Relaxed structures from a DFT study of these cases:
- an O vacancy with added N near the interface of amorphous HfO2 on monolayer WS2
- an O vacancy near the interface of amorphous HfO2 on monolayer WS2

They can include metastable forms and reference structures, such as a clean host or a free molecule. Learned potentials proposed many of the starting structures, and made any amorphous part.

A periodic cell (H8Hf46NO95S32W16, charge -1), relaxed in r2SCAN+rVV10:
198
Lattice="12.6808 0 0 0 10.9819 0 0 0 19.6542" pbc="T T T"
S 1.367 1.513 1.524
S 4.507 1.522 1.523
S 7.673 1.514 1.483
S 10.884 1.514 1.506
S 6.092 4.247 1.51
S 9.289 4.23 1.503
S 12.469 4.235 1.507
S 2.935 4.25 1.539
S 1.367 6.995 1.49
S 4.508 7.012 1.526
S 7.679 6.988 1.477
S 10.874 6.975 1.457
S 2.955 9.764 1.5
S 6.097 9.764 1.514
S 9.286 9.763 1.472
S 12.48 9.757 1.462
W 9.269 0.597 3.033
W 9.278 6.082 3.032
W 12.458 6.082 3.048
W 1.368 8.827 3.046
W 7.692 8.825 3.033
W 10.889 8.818 3.004
W 2.938 0.597 3.093
W 6.103 0.603 3.074
W 12.46 0.58 3.067
W 1.358 3.334 3.104
W 4.521 3.342 3.097
W 7.69 3.338 3.057
W 10.874 3.338 3.077
W 2.937 6.088 3.082
W 6.107 6.087 3.065
W 4.525 8.839 3.076
S 9.3 9.717 4.549
S 7.697 1.51 4.623
S 10.834 1.48 4.61
S 6.122 4.265 4.638
S 9.277 4.265 4.622
S 12.445 4.274 4.64
S 1.347 7.007 4.632
S 4.532 7.005 4.642
S 7.706 7.007 4.605
S 10.857 7.002 4.58
S 2.936 9.737 4.639
S 6.126 9.744 4.634
S 12.459 9.709 4.587
S 1.342 1.492 4.66
S 4.523 1.511 4.662
S 2.943 4.269 4.666
H 8.905 10.063 6.706
O 11.931 2.497 7.102
H 9.012 3.441 7.197
O 11.774 10.631 7.211
N 2.662 2.654 7.381
H 10.967 7.277 7.366
O 11.921 7.399 7.445
O 1.674 9.174 7.407
O 9.04 10.756 7.36
Hf 10.605 1.149 7.529
H 6.268 5.465 7.457
O 6.795 6.285 7.534
O 1.417 4.943 7.63
O 3.617 6.519 7.704
O 8.886 2.793 7.912
O 5.402 3.939 7.874
O 5.359 1.183 8.173
Hf 0.816 2.984 8.169
O 4 10.065 8.233
Hf 3.515 4.542 8.253
Hf 12.61 9.227 8.258
O 11.058 4.842 8.458
Hf 3.079 8.217 8.509
O 7.522 8.943 8.514
Hf 3.359 1.249 8.645
Hf 6.717 2.67 8.665
Hf 0.067 5.87 8.707
Hf 5.898 10.188 8.871
O 1.097 1.3 9.22
O 1.228 7.511 9.224
O 7.501 0.611 9.326
Hf 7.197 6.985 9.29
O 10.429 0.697 9.442
Hf 9.058 9.999 9.44
O 9.154 6.407 9.465
O 5.308 8.051 9.521
O 10.654 8.777 9.452
O 7.513 4.454 9.616
Hf 9.625 4.363 9.734
O 3.428 2.978 9.822
O 0.698 4.204 9.934
O 3.587 5.463 10.233
O 0.42 9.836 10.162
O 3.079 0.364 10.521
O 6.035 2.533 10.525
O 11.186 3.128 10.636
O 12.217 6.531 10.645
O 3.031 8.378 10.7
O 5.66 10.616 10.782
O 8.4 8.481 10.893
O 8.598 2.644 11.003
Hf 10.218 7.314 10.997
Hf 1.111 0.596 11.105
O 6.409 6.178 11.111
Hf 4.528 6.993 11.184
Hf 0.832 8.147 11.207
Hf 10.316 1.519 11.344
Hf 7.113 1.018 11.41
O 10.267 5.287 11.446
O 8.888 10.871 11.362
Hf 3.013 3.927 11.556
Hf 6.836 4.143 11.602
Hf 12.251 4.616 11.693
Hf 3.92 10.171 11.887
O 1.71 2.309 12.136
O 1.5 5.253 12.107
O 12.012 0.719 12.242
O 11.61 8.362 12.173
O 4.93 4.114 12.39
O 1.854 10.125 12.408
O 5.16 8.571 12.47
Hf 8.246 9.251 12.793
O 9.289 7.351 13.027
O 1.531 7.803 13.028
O 6.883 2.357 13.058
O 8.197 4.636 13.075
O 3.764 6.459 13.087
O 7.044 10.792 13.139
O 4.394 0.536 13.191
O 9.785 1.657 13.326
O 12.251 3.537 13.453
O 9.905 9.806 13.611
O 12.165 6.136 13.694
O 2.833 3.925 13.769
Hf 1.811 6.02 14.008
Hf 11.052 7.912 14.105
Hf 11.159 0.327 14.172
Hf 1.31 2.551 14.171
O 6.033 5.909 14.224
Hf 8.532 2.967 14.325
Hf 4.993 7.676 14.285
Hf 5.878 0.84 14.443
Hf 8.055 6.248 14.431
O 7.173 8.272 14.399
Hf 1.576 9.397 14.378
Hf 4.675 4.408 14.502
O 12.233 9.554 14.609
O 1.702 0.486 14.67
O 3.538 9.048 14.816
O 4.825 2.454 15.2
Hf 11.562 4.738 15.201
O 9.988 6.125 15.186
O 12.439 1.702 15.396
O 0.949 4.52 15.352
O 1.337 7.496 15.386
O 10.175 3.224 15.514
O 7.797 4.487 15.549
O 3.464 5.825 15.474
O 7.522 1.73 15.568
O 5.704 10.276 15.696
O 10.173 0.501 15.862
O 9.933 8.66 15.922
O 2.265 2.532 16.142
O 5.228 7.767 16.335
O 11.991 6.489 16.465
O 7.841 6.9 16.51
O 5.289 4.477 16.645
Hf 7.054 8.851 16.581
Hf 1.274 0.667 16.732
O 1.647 9.624 16.654
Hf 3.889 9.457 16.831
Hf 11.217 2.044 17.081
Hf 4.232 2.389 17.141
O 11.834 4.037 17.195
Hf 10.181 7.065 17.151
O 8.067 10.461 17.208
O 3.343 0.475 17.322
Hf 1.233 3.931 17.319
Hf 0.835 7.684 17.265
Hf 7.196 5.035 17.364
Hf 10.257 10.133 17.4
O 12.068 0.078 17.456
Hf 7.743 1.501 17.535
Hf 3.808 5.95 17.457
O 3.069 7.872 17.814
O 1.645 5.875 17.866
O 5.803 1.518 17.977
O 0.554 2.162 18.047
O 11.629 8.422 17.965
O 3.256 3.948 18.072
O 9.736 1.227 18.241
O 7.818 3.393 18.168
O 5.638 9.352 18.154
O 9.166 5.615 18.26
O 8.998 8.459 18.316
O 5.667 6.1 18.532
H 5.838 10.208 18.562
H 9.538 4.817 18.654
H 5.819 6.939 18.985
H 8.882 8.262 19.25

A periodic cell (H8Hf46NO95S32W16, charge -1), relaxed in r2SCAN+rVV10:
198
Lattice="12.6808 0 0 0 10.9819 0 0 0 19.6542" pbc="T T T"
S 11.127 6.909 1.538
S 9.52 9.698 1.544
S 11.144 1.437 1.607
S 1.631 1.473 1.624
S 7.893 1.456 1.565
S 0.071 4.154 1.649
S 6.299 4.189 1.613
S 9.534 4.165 1.568
S 7.899 6.933 1.557
S 1.616 6.95 1.616
S 0.045 9.73 1.58
S 6.315 9.713 1.614
S 4.7 1.454 1.695
S 3.139 4.177 1.725
S 4.726 6.978 1.658
S 3.18 9.758 1.672
W 9.494 0.536 3.113
W 7.927 3.286 3.133
W 9.51 6.02 3.098
W 7.924 8.77 3.117
W 11.113 8.759 3.083
W 6.356 0.541 3.188
W 0.076 0.568 3.171
W 4.766 3.29 3.239
W 11.106 3.271 3.163
W 0.022 6.032 3.157
W 6.342 6.033 3.165
W 3.17 6.057 3.227
W 1.588 8.781 3.174
W 4.772 8.797 3.212
W 3.094 0.596 3.303
W 1.592 3.183 3.306
S 11.07 6.942 4.647
S 9.536 9.657 4.624
S 11.071 1.425 4.707
S 7.952 1.47 4.714
S 6.388 4.216 4.739
S 9.511 4.21 4.692
S 7.953 6.949 4.686
S 6.385 9.689 4.746
S 12.672 9.679 4.691
S 4.794 1.454 4.798
S 3.193 4.228 4.819
S 12.648 4.216 4.758
S 1.565 6.962 4.755
S 4.791 6.959 4.762
S 3.157 9.673 4.784
S 1.673 1.496 5.11
H 8.91 10.077 6.692
N 2.208 1.785 6.806
H 11.224 7.348 6.947
H 8.9 3.387 7.16
O 11.805 10.65 7.331
O 11.901 2.606 7.424
H 6.247 5.399 7.404
O 12.061 7.44 7.422
O 9.033 10.75 7.371
Hf 10.603 1.175 7.532
O 3.535 6.635 7.525
O 1.487 4.723 7.594
O 6.596 6.293 7.564
O 5.259 3.851 7.726
O 4.212 9.725 7.841
O 8.824 2.808 7.939
O 1.815 9.677 7.969
Hf 3.525 4.745 8.126
Hf 2.994 0.426 8.232
O 5.05 1.057 8.238
Hf 0.987 2.782 8.213
O 10.941 4.946 8.419
Hf 12.558 9.231 8.414
O 7.444 8.959 8.496
Hf 6.479 2.569 8.645
Hf 0.028 5.768 8.595
Hf 3.176 8.139 8.678
Hf 5.869 10.195 8.86
O 1.223 7.431 9.104
O 7.385 0.668 9.249
O 1.023 1.091 9.255
Hf 7.079 7.036 9.274
O 10.342 0.714 9.441
O 2.913 3.131 9.374
O 8.993 6.393 9.435
O 10.59 8.817 9.417
Hf 8.994 10.037 9.414
O 7.341 4.38 9.561
Hf 9.48 4.368 9.636
O 5.165 8.014 9.606
O 0.651 4.198 10.007
O 3.534 5.557 10.016
O 3.075 0.065 10.265
O 12.057 6.501 10.444
O 0.351 9.643 10.355
O 5.824 2.521 10.513
O 11.042 3.184 10.591
O 2.955 8.192 10.843
O 5.707 10.54 10.796
Hf 10.091 7.326 10.947
O 8.333 8.521 10.857
O 8.461 2.645 11.006
O 6.423 6.221 11.106
Hf 1.077 0.463 11.156
Hf 2.626 3.987 11.231
Hf 0.784 7.856 11.202
Hf 10.217 1.555 11.318
O 8.77 10.915 11.318
Hf 6.998 1.063 11.427
O 10.125 5.311 11.411
Hf 4.492 6.793 11.369
Hf 6.693 4.162 11.54
Hf 12.067 4.669 11.658
Hf 3.933 10.079 11.814
O 1.391 5.545 11.937
O 1.681 2.27 12.026
O 4.696 4.455 12.134
O 11.524 8.227 12.132
O 11.947 0.729 12.184
O 5.168 8.52 12.451
O 1.98 10.225 12.487
Hf 8.15 9.29 12.768
O 6.694 2.454 13.021
O 8.056 4.673 13.028
O 9.166 7.381 12.996
O 4.426 0.515 13.052
O 1.373 7.888 13.073
O 7.05 10.894 13.196
O 9.702 1.69 13.296
O 3.639 6.578 13.258
O 12.214 3.559 13.351
O 9.851 9.816 13.524
O 2.644 4.032 13.575
O 12.071 6.127 13.653
Hf 1.668 6.066 14.009
Hf 11.08 0.356 14.143
Hf 1.239 2.587 14.114
Hf 10.947 7.934 14.07
O 5.906 5.967 14.198
Hf 8.414 3.013 14.271
Hf 4.97 7.805 14.347
Hf 5.76 0.869 14.442
Hf 4.487 4.502 14.393
Hf 7.949 6.275 14.398
O 7.109 8.318 14.417
Hf 1.509 9.449 14.392
O 12.147 9.579 14.56
O 1.618 0.542 14.653
O 3.457 9.09 14.852
O 4.666 2.524 15.071
O 9.889 6.167 15.143
Hf 11.45 4.769 15.187
O 12.343 1.76 15.334
O 0.823 4.542 15.312
O 1.274 7.522 15.405
O 7.412 1.779 15.515
O 10.072 3.262 15.451
O 7.717 4.523 15.511
O 3.258 5.704 15.524
O 5.611 10.251 15.653
O 10.081 0.53 15.812
O 9.823 8.704 15.891
O 2.175 2.604 16.081
O 11.88 6.543 16.421
O 5.136 7.769 16.387
O 7.751 6.919 16.491
O 5.192 4.494 16.579
Hf 6.982 8.876 16.637
Hf 1.197 0.725 16.706
O 1.548 9.672 16.653
Hf 3.794 9.5 16.866
Hf 11.127 2.078 17.039
Hf 4.145 2.491 17.061
Hf 10.064 7.109 17.125
O 11.725 4.078 17.161
O 7.978 10.518 17.159
O 3.26 0.537 17.26
Hf 1.134 3.983 17.288
Hf 7.101 5.055 17.338
Hf 0.728 7.724 17.269
O 11.98 0.119 17.393
Hf 10.164 10.178 17.375
Hf 7.654 1.55 17.484
Hf 3.701 5.972 17.464
O 2.957 7.902 17.812
O 5.707 1.581 17.868
O 1.515 5.916 17.869
O 11.498 8.463 17.943
O 0.46 2.208 17.995
O 7.756 3.424 18.128
O 3.147 3.986 18.059
O 9.657 1.257 18.192
O 9.065 5.66 18.246
O 5.544 9.435 18.163
O 8.842 8.513 18.277
O 5.56 6.014 18.54
H 5.732 10.284 18.589
H 9.436 4.898 18.708
H 5.681 6.661 19.247
H 8.729 8.33 19.218

A periodic cell (H8Hf46NO95S32W16, charge -1), relaxed in r2SCAN+rVV10:
198
Lattice="12.6808 0 0 0 10.9819 0 0 0 19.6542" pbc="T T T"
S 1.386 1.381 1.537
S 4.523 1.385 1.549
S 7.692 1.379 1.505
S 10.898 1.381 1.529
S 6.105 4.119 1.528
S 9.308 4.105 1.514
S 12.491 4.108 1.53
S 10.896 6.849 1.486
S 1.39 6.863 1.527
S 7.697 6.864 1.501
S 2.971 9.631 1.539
S 6.113 9.624 1.544
S 9.305 9.631 1.511
S 12.497 9.62 1.492
S 2.953 4.116 1.573
S 4.519 6.884 1.561
W 10.906 8.688 3.038
W 2.948 0.471 3.124
W 6.12 0.469 3.098
W 9.287 0.471 3.067
W 12.482 0.453 3.082
W 1.373 3.193 3.13
W 4.543 3.206 3.124
W 7.709 3.21 3.071
W 10.893 3.211 3.093
W 12.478 5.95 3.078
W 2.958 5.953 3.119
W 6.126 5.956 3.087
W 9.296 5.952 3.053
W 1.382 8.696 3.081
W 4.544 8.708 3.115
W 7.708 8.694 3.067
S 7.711 1.387 4.646
S 10.864 1.363 4.639
S 9.294 4.133 4.636
S 7.724 6.872 4.631
S 10.872 6.867 4.607
S 9.315 9.589 4.585
S 12.473 9.59 4.62
S 1.355 1.362 4.688
S 4.54 1.376 4.69
S 2.964 4.122 4.701
S 6.146 4.133 4.655
S 12.462 4.138 4.664
S 1.367 6.872 4.663
S 4.558 6.87 4.672
S 2.949 9.609 4.675
S 6.146 9.615 4.667
H 8.993 10.078 6.708
N 2.526 2.033 7.135
H 11.2 7.376 7.092
O 12.023 2.527 7.249
H 8.979 3.393 7.187
O 11.853 10.598 7.296
H 6.273 5.409 7.434
O 12.098 7.45 7.436
O 9.103 10.774 7.365
O 6.689 6.284 7.543
Hf 10.707 1.158 7.558
O 1.521 4.761 7.634
O 3.605 6.562 7.574
O 5.341 3.851 7.757
O 4.301 9.711 7.822
O 8.892 2.793 7.947
O 1.889 9.69 7.964
Hf 1.059 2.777 8.215
Hf 3.556 4.64 8.185
Hf 3.073 0.483 8.263
O 5.178 1.045 8.252
O 11.017 4.9 8.422
Hf 12.653 9.243 8.442
O 7.533 8.946 8.494
Hf 0.089 5.772 8.631
Hf 6.565 2.561 8.655
Hf 3.254 8.126 8.657
Hf 5.942 10.173 8.863
O 1.286 7.455 9.113
O 7.48 0.655 9.277
O 0.988 1.089 9.284
Hf 7.161 7.009 9.27
O 9.089 6.412 9.432
O 10.659 8.829 9.439
Hf 9.062 10.047 9.428
O 10.439 0.712 9.464
O 2.982 3.176 9.557
O 7.423 4.415 9.575
O 5.254 8.014 9.603
Hf 9.555 4.376 9.662
O 0.713 4.259 10.065
O 3.604 5.585 10.07
O 3.126 0.158 10.32
O 0.424 9.661 10.389
O 5.912 2.533 10.523
O 12.115 6.535 10.472
O 11.117 3.199 10.621
O 3.034 8.245 10.83
O 5.762 10.555 10.798
O 8.397 8.535 10.869
O 8.538 2.659 11.01
Hf 10.163 7.351 10.96
O 6.491 6.231 11.121
Hf 1.144 0.511 11.174
Hf 0.862 7.879 11.222
Hf 10.292 1.567 11.334
Hf 2.699 4.049 11.319
O 8.849 10.924 11.34
Hf 7.07 1.065 11.428
O 10.188 5.331 11.428
Hf 4.569 6.847 11.357
Hf 6.766 4.171 11.554
Hf 12.134 4.7 11.683
Hf 3.983 10.128 11.828
O 1.433 5.606 11.99
O 1.718 2.308 12.091
O 12.008 0.751 12.225
O 4.787 4.432 12.201
O 11.59 8.255 12.158
O 5.226 8.561 12.474
O 2.044 10.259 12.52
Hf 8.217 9.309 12.777
O 6.784 2.46 13.032
O 8.122 4.695 13.047
O 9.231 7.405 13.017
O 4.488 0.562 13.066
O 1.448 7.929 13.098
O 3.708 6.596 13.248
O 7.109 10.904 13.203
O 9.767 1.716 13.314
O 12.264 3.605 13.4
O 2.699 4.074 13.627
O 9.911 9.844 13.55
O 12.138 6.172 13.7
Hf 1.732 6.109 14.037
Hf 1.292 2.619 14.144
Hf 11.013 7.966 14.083
Hf 11.141 0.379 14.16
O 5.974 5.996 14.229
Hf 8.486 3.037 14.283
Hf 5.831 0.906 14.441
Hf 4.557 4.528 14.4
Hf 8.014 6.301 14.41
Hf 5.02 7.822 14.351
O 7.17 8.346 14.428
Hf 1.572 9.49 14.412
O 12.209 9.609 14.594
O 1.685 0.576 14.692
O 3.517 9.116 14.876
O 4.737 2.559 15.092
Hf 11.516 4.801 15.212
O 9.954 6.198 15.167
O 12.407 1.783 15.367
O 0.89 4.584 15.351
O 1.331 7.562 15.434
O 7.476 1.814 15.534
O 10.137 3.29 15.48
O 7.787 4.548 15.528
O 3.346 5.77 15.536
O 5.678 10.301 15.666
O 10.141 0.563 15.837
O 9.872 8.74 15.913
O 2.24 2.635 16.116
O 5.209 7.815 16.397
O 11.944 6.568 16.463
O 7.812 6.948 16.501
O 5.258 4.52 16.618
Hf 7.053 8.914 16.616
Hf 1.258 0.756 16.738
O 1.611 9.706 16.69
Hf 3.862 9.535 16.877
Hf 11.187 2.111 17.058
Hf 4.211 2.521 17.076
Hf 10.122 7.138 17.137
O 11.788 4.106 17.193
O 8.038 10.554 17.194
O 3.323 0.569 17.295
Hf 1.198 4.017 17.312
Hf 7.161 5.088 17.341
Hf 0.789 7.757 17.291
O 12.035 0.156 17.436
Hf 10.22 10.209 17.385
Hf 7.713 1.587 17.498
Hf 3.772 6.009 17.474
O 3.033 7.937 17.839
O 5.767 1.606 17.901
O 1.588 5.95 17.896
O 0.528 2.244 18.033
O 11.553 8.498 17.969
O 3.219 4.022 18.08
O 9.708 1.306 18.217
O 7.797 3.461 18.166
O 5.618 9.479 18.165
O 9.132 5.683 18.26
O 8.891 8.529 18.281
O 5.644 6.106 18.543
H 5.811 10.356 18.532
H 9.506 4.889 18.66
H 5.806 6.908 19.054
H 8.764 8.359 19.219

A periodic cell (H8Hf46NO95S32W16, net moment 1 μB), relaxed in r2SCAN+rVV10:
198
Lattice="12.6808 0 0 0 10.9819 0 0 0 19.6542" pbc="T T T"
S 1.479 1.506 1.542
S 4.62 1.513 1.539
S 7.784 1.504 1.494
S 10.999 1.504 1.516
S 6.203 4.244 1.52
S 9.401 4.223 1.505
S 12.584 4.231 1.516
S 1.483 6.989 1.511
S 4.617 7.01 1.55
S 7.787 6.984 1.488
S 10.989 6.97 1.467
S 3.067 9.756 1.521
S 6.209 9.756 1.528
S 9.402 9.755 1.481
S 12.596 9.752 1.481
S 3.051 4.249 1.56
W 9.383 0.591 3.045
W 9.389 6.075 3.037
W 7.807 8.819 3.047
W 11.001 8.813 3.017
W 3.053 0.589 3.11
W 6.217 0.596 3.09
W 12.572 0.574 3.088
W 1.469 3.331 3.117
W 4.639 3.336 3.111
W 7.803 3.333 3.063
W 10.985 3.333 3.082
W 3.05 6.085 3.108
W 6.22 6.081 3.079
W 12.569 6.074 3.062
W 1.479 8.821 3.067
W 4.639 8.834 3.098
S 7.812 1.508 4.632
S 10.945 1.484 4.625
S 6.241 4.257 4.649
S 9.389 4.259 4.627
S 7.822 6.999 4.617
S 10.963 6.993 4.585
S 9.414 9.712 4.564
S 12.568 9.704 4.607
S 1.457 1.491 4.676
S 4.64 1.503 4.675
S 3.058 4.261 4.683
S 12.552 4.265 4.652
S 1.454 7 4.652
S 4.651 7 4.662
S 3.048 9.73 4.66
S 6.244 9.737 4.65
H 8.937 10.082 6.71
H 8.977 3.447 7.209
O 11.74 10.638 7.214
O 11.959 2.532 7.262
H 11.004 7.31 7.253
N 2.69 2.596 7.362
H 6.277 5.44 7.433
O 11.944 7.424 7.436
O 9.017 10.779 7.37
O 6.76 6.284 7.527
O 1.682 9.302 7.512
Hf 10.596 1.171 7.551
O 3.583 6.557 7.625
O 1.416 4.878 7.673
O 5.38 3.923 7.842
O 8.864 2.804 7.932
O 5.287 1.167 8.23
Hf 3.523 4.62 8.179
O 4.014 10.032 8.191
Hf 0.834 2.95 8.339
Hf 12.579 9.256 8.29
O 10.995 4.88 8.456
Hf 3.061 8.21 8.532
O 7.506 8.937 8.513
Hf 3.305 1.022 8.605
Hf 6.675 2.661 8.679
Hf 0.02 5.863 8.684
Hf 5.907 10.17 8.887
O 1.073 1.157 9.196
O 1.211 7.482 9.194
O 7.463 0.617 9.319
Hf 7.157 6.984 9.283
O 10.623 8.786 9.449
Hf 9.037 10.01 9.443
O 10.412 0.7 9.452
O 9.098 6.409 9.474
O 5.261 8.049 9.511
O 3.103 2.987 9.612
O 7.453 4.446 9.617
Hf 9.572 4.373 9.733
O 0.621 4.208 9.984
O 3.594 5.44 10.151
O 0.385 9.784 10.217
O 3.101 0.371 10.514
O 5.95 2.53 10.524
O 11.12 3.149 10.646
O 12.155 6.531 10.599
O 2.998 8.355 10.702
O 5.661 10.583 10.794
O 8.366 8.498 10.894
O 8.534 2.635 10.996
Hf 10.166 7.328 10.997
Hf 1.084 0.549 11.137
O 6.376 6.187 11.108
Hf 4.495 6.972 11.199
Hf 0.792 8.075 11.204
Hf 7.069 1.032 11.425
Hf 10.271 1.527 11.353
O 8.845 10.886 11.359
Hf 2.897 3.935 11.48
O 10.211 5.304 11.454
Hf 6.769 4.147 11.603
Hf 12.173 4.643 11.723
Hf 3.925 10.159 11.912
O 1.677 2.299 12.105
O 1.468 5.311 12.053
O 11.984 0.721 12.232
O 11.579 8.335 12.172
O 4.83 4.132 12.323
O 1.879 10.15 12.424
O 5.142 8.554 12.465
Hf 8.206 9.258 12.798
O 9.245 7.361 13.027
O 1.488 7.821 13.032
O 6.823 2.384 13.057
O 8.152 4.64 13.06
O 3.716 6.474 13.077
O 4.394 0.546 13.175
O 7.03 10.817 13.162
O 9.75 1.663 13.326
O 12.225 3.534 13.443
O 9.879 9.805 13.598
O 2.761 3.947 13.717
O 12.128 6.119 13.661
Hf 1.769 6.026 14.002
Hf 11.012 7.913 14.108
Hf 11.124 0.329 14.178
Hf 1.275 2.551 14.167
O 5.987 5.892 14.188
Hf 8.493 2.982 14.322
Hf 4.958 7.668 14.295
Hf 8.012 6.25 14.421
O 7.126 8.271 14.397
Hf 1.548 9.404 14.385
Hf 5.851 0.847 14.467
Hf 4.613 4.405 14.462
O 12.199 9.555 14.603
O 1.665 0.497 14.665
O 3.515 9.062 14.805
O 4.768 2.462 15.176
Hf 11.522 4.744 15.202
O 9.947 6.127 15.171
O 0.91 4.531 15.346
O 12.402 1.713 15.392
O 1.317 7.499 15.381
O 10.14 3.231 15.507
O 7.763 4.494 15.54
O 3.429 5.825 15.45
O 7.486 1.743 15.566
O 5.668 10.279 15.71
O 10.137 0.507 15.859
O 9.881 8.669 15.917
O 2.225 2.548 16.129
O 5.191 7.761 16.335
O 11.946 6.524 16.42
O 7.801 6.897 16.499
O 5.247 4.478 16.622
Hf 7.027 8.851 16.593
O 1.613 9.633 16.643
Hf 1.239 0.679 16.73
Hf 3.86 9.469 16.83
Hf 11.181 2.053 17.081
Hf 4.196 2.413 17.128
Hf 10.133 7.073 17.142
O 11.793 4.057 17.192
O 8.03 10.473 17.201
O 3.308 0.488 17.311
Hf 1.193 3.945 17.314
Hf 0.793 7.697 17.256
O 12.033 0.083 17.448
Hf 7.155 5.036 17.357
Hf 3.772 5.961 17.441
Hf 10.217 10.142 17.403
Hf 7.707 1.511 17.535
O 3.032 7.88 17.804
O 1.597 5.891 17.851
O 5.765 1.541 17.96
O 0.514 2.174 18.041
O 11.578 8.424 17.962
O 3.214 3.966 18.063
O 9.705 1.23 18.241
O 7.794 3.401 18.163
O 5.606 9.337 18.163
O 9.122 5.628 18.259
O 8.934 8.466 18.302
O 5.624 6.091 18.525
H 5.812 10.18 18.594
H 9.494 4.833 18.659
H 5.773 6.93 18.98
H 8.803 8.252 19.231

A periodic cell (H8Hf46NO95S32W16, net moment 1 μB), relaxed in r2SCAN+rVV10:
198
Lattice="12.6808 0 0 0 10.9819 0 0 0 19.6542" pbc="T T T"
S 8.015 1.524 1.588
S 11.28 1.501 1.649
S 9.654 4.232 1.585
S 6.424 4.263 1.634
S 1.735 7.018 1.644
S 8.015 7.004 1.576
S 11.248 6.987 1.556
S 0.172 9.815 1.63
S 6.429 9.784 1.63
S 9.643 9.766 1.558
S 1.746 1.545 1.704
S 4.833 1.535 1.703
S 0.178 4.228 1.666
S 3.275 4.259 1.733
S 4.847 7.046 1.681
S 3.297 9.815 1.691
W 9.613 0.6 3.134
W 9.627 6.091 3.111
W 8.044 8.841 3.133
W 11.233 8.831 3.11
W 6.469 0.616 3.206
W 11.222 3.346 3.19
W 8.049 3.356 3.153
W 0.133 6.096 3.177
W 6.463 6.106 3.188
W 1.712 8.847 3.208
W 4.885 8.865 3.232
W 0.191 0.632 3.264
W 3.263 0.648 3.319
W 1.719 3.311 3.323
W 4.889 3.364 3.259
W 3.293 6.121 3.254
S 9.654 9.725 4.646
S 8.069 1.539 4.729
S 11.162 1.504 4.741
S 9.625 4.287 4.714
S 8.074 7.022 4.706
S 11.183 7.009 4.66
S 0.109 9.719 4.74
S 4.925 1.533 4.824
S 0.075 4.293 4.782
S 3.322 4.302 4.847
S 6.511 4.287 4.761
S 1.68 7.022 4.782
S 4.911 7.029 4.787
S 3.284 9.738 4.809
S 6.504 9.759 4.763
S 1.784 1.565 5.054
N 2.093 1.721 6.677
H 8.853 10.067 6.699
H 11.081 7.338 7.077
H 8.871 3.378 7.153
O 11.751 10.643 7.304
H 6.228 5.384 7.395
O 11.977 7.435 7.424
O 8.983 10.749 7.366
Hf 10.552 1.17 7.542
O 11.849 2.611 7.455
O 6.575 6.28 7.546
O 3.511 6.63 7.498
O 1.464 4.705 7.557
O 5.226 3.837 7.698
O 4.169 9.718 7.828
O 8.796 2.791 7.926
O 1.776 9.666 7.931
Hf 3.501 4.742 8.104
Hf 2.956 0.403 8.214
O 4.996 1.046 8.209
Hf 0.925 2.801 8.245
O 10.896 4.955 8.391
Hf 12.513 9.228 8.388
O 7.406 8.948 8.482
Hf 6.441 2.557 8.634
Hf 12.671 5.762 8.57
Hf 3.137 8.127 8.656
Hf 5.833 10.185 8.844
O 1.183 7.425 9.064
O 7.338 0.659 9.232
O 1.004 1.063 9.202
O 2.876 3.09 9.314
Hf 7.043 7.026 9.262
O 10.31 0.689 9.437
O 8.954 6.378 9.425
O 10.552 8.801 9.399
Hf 8.956 10.017 9.409
O 7.308 4.356 9.542
Hf 9.448 4.357 9.617
O 5.127 8 9.584
O 0.585 4.16 9.939
O 3.502 5.523 9.994
O 3.04 0.028 10.225
O 0.309 9.633 10.322
O 12.039 6.477 10.427
O 5.779 2.505 10.497
O 10.998 3.16 10.566
O 2.914 8.166 10.814
O 8.298 8.501 10.843
O 5.668 10.522 10.778
Hf 10.06 7.306 10.935
O 8.417 2.625 11
Hf 1.038 0.444 11.128
O 6.381 6.199 11.086
Hf 2.646 3.948 11.232
Hf 0.745 7.85 11.174
Hf 10.175 1.538 11.314
Hf 4.452 6.778 11.345
O 8.728 10.899 11.304
Hf 6.955 1.047 11.417
O 10.101 5.291 11.39
Hf 6.664 4.142 11.524
Hf 12.04 4.636 11.634
Hf 3.9 10.059 11.798
O 1.376 5.472 11.904
O 1.654 2.247 11.984
O 4.654 4.418 12.104
O 11.496 8.21 12.111
O 11.917 0.709 12.161
O 5.123 8.499 12.429
O 1.935 10.2 12.449
Hf 8.119 9.268 12.757
O 4.391 0.498 13.028
O 6.652 2.436 13.008
O 8.027 4.651 13.01
O 9.137 7.358 12.978
O 1.344 7.851 13.039
O 3.607 6.547 13.232
O 7.012 10.87 13.179
O 9.669 1.664 13.287
O 12.181 3.521 13.322
O 9.822 9.791 13.507
O 2.627 3.987 13.555
O 12.042 6.091 13.615
Hf 1.641 6.03 13.979
Hf 11.051 0.328 14.13
Hf 1.208 2.554 14.092
Hf 10.92 7.903 14.054
O 5.874 5.934 14.173
Hf 8.381 2.991 14.257
Hf 4.937 7.772 14.326
Hf 5.725 0.842 14.429
Hf 4.462 4.467 14.389
Hf 7.918 6.25 14.38
O 7.072 8.29 14.395
Hf 1.479 9.417 14.364
O 12.12 9.549 14.541
O 1.584 0.512 14.625
O 3.429 9.069 14.822
O 4.637 2.492 15.067
O 9.856 6.137 15.12
Hf 11.418 4.739 15.159
O 12.314 1.734 15.317
O 0.793 4.508 15.28
O 10.04 3.236 15.435
O 1.256 7.49 15.371
O 7.379 1.75 15.495
O 7.681 4.5 15.496
O 3.225 5.668 15.502
O 5.579 10.228 15.642
O 10.052 0.504 15.798
O 9.794 8.678 15.874
O 2.144 2.572 16.059
O 11.85 6.529 16.371
O 5.1 7.74 16.365
O 7.719 6.897 16.478
O 5.16 4.469 16.568
Hf 6.948 8.853 16.619
O 1.52 9.642 16.621
Hf 1.165 0.696 16.683
Hf 3.761 9.471 16.842
Hf 11.097 2.054 17.022
Hf 4.112 2.456 17.053
O 11.696 4.059 17.137
Hf 10.037 7.082 17.102
O 7.949 10.488 17.147
O 3.226 0.508 17.249
Hf 0.699 7.696 17.235
Hf 1.104 3.955 17.26
Hf 7.068 5.032 17.324
O 11.953 0.091 17.377
Hf 3.667 5.942 17.445
Hf 10.138 10.15 17.361
Hf 7.628 1.524 17.462
O 1.48 5.889 17.846
O 2.926 7.874 17.794
O 5.681 1.551 17.858
O 11.479 8.428 17.924
O 0.43 2.184 17.977
O 3.112 3.955 18.046
O 7.726 3.4 18.112
O 9.63 1.232 18.181
O 9.033 5.64 18.236
O 5.512 9.403 18.151
O 8.832 8.491 18.274
O 5.52 5.991 18.533
H 5.702 10.261 18.561
H 9.409 4.865 18.671
H 5.648 6.682 19.197
H 8.723 8.274 19.207
